{"formula": "(0001)-oriented α-Al₂O₃ with its surface hydroxylated to 15.3 bridging OH per nm²", "case": "O atom (bonded to C and Al; accepting an H bond from O; one of 3 alike) of intact adsorbed Al(OiPr)3, at a coverage of 0.73/nm²", "xc": "r²SCAN+rVV10", "bond distance R(O–C) [Å]": 1.42, "bond distance R(O–Al) [Å]": 1.73, "d(H···A) of the H-bond accepted from O [Å]": 1.88, "vertical distance above the highest heavy atom of the adsorbate-free surface [Å]": 2.4}
{"formula": "fluorinated (-111) face of monoclinic-phase HfO₂ carrying 18.3 fluorine atoms per square nanometer", "case": "O atom (bonded to C, and to Hf of the surface) of intact adsorbed W(CO)6, at a coverage of 0.76/nm²", "xc": "r²SCAN+rVV10", "remark": "the surface is metastable, as it has a lower form; a bond of the surface opens", "bond distance R(O–C) [Å]": 1.17, "adsorbate–substrate bond distance d(O–Hf) [Å]": 2.43, "vertical distance above the highest heavy atom of the adsorbate-free surface [Å]": 0.2}
{"formula": "cubic diamond (carbon)", "case": "complex of O at a substitutional site and Sn at a substitutional site (O_C–Sn_C), defect charge -2, near-Cs geometry, strictly C1", "xc": "PBEsol at r²SCAN's lattice", "d(O–C) at the defect [Å]": 1.273}
{"formula": "adsorbate-free Cu(111)", "case": "O atom (bonded to C and Al, and to Cu of the surface) of intact adsorbed AlMe2(OiPr), at a coverage of 0.67/nm²", "xc": "r²SCAN+rVV10", "bond distance R(O–C) [Å]": 1.43, "bond distance R(O–Al) [Å]": 1.80, "adsorbate–substrate bond distance d(O–Cu) [Å]": 2.01, "vertical distance above the highest heavy atom of the adsorbate-free surface [Å]": 2.2}